DFT results

According to r2SCAN ΔSCF on r2SCAN+rVV10 geometries, a surface Ga atom (bonded to 3 N, and to Cl of the adsorbate; 0.1 Å below the adsorbate-free surface's top heavy atom) beside reacted AlCl3 (split into AlCl2 (on Ga and N) and Cl (on Ga)) on bare, unpassivated (10-10) GaN (θ = 1.01 nm⁻²) (remark: its lab check passed, but had no case like this; its calibration, in a metal, may not carry over; other products may be lower) has a Ga 2p3/2 binding energy (referenced to the vacuum level of the adsorbate-free surface, calibrated to one measured line) of 1122.57 eV.

At the r2SCAN ΔSCF on r2SCAN+rVV10 geometries level, a surface Ga atom (bonded to 3 O, and to F of the adsorbate; 0.3 Å below the adsorbate-free surface's top heavy atom; one of 2 alike) beside reacted SiF4 (split into F3Si (on Ga and O) and F (on Ga)) on bare (010) β-Ga2O3 (θ = 0.73 nm⁻²) (remark: its lab check passed, but had no case like this; the surface is metastable, as it has a lower form; its calibration, in a metal, may not carry over; other products may be lower) shows a Ga 2p3/2 binding energy (referenced to the vacuum level of the adsorbate-free surface, calibrated to one measured line) of 1123.61 eV.